Computed values

DFT (PBEsol) predicts that CaScIn6 intermetallic (P4/mmm, No. 123) has a density of states N(E) averaged over approximately EF ± 0.2 eV of 0.533 states/eV per atom.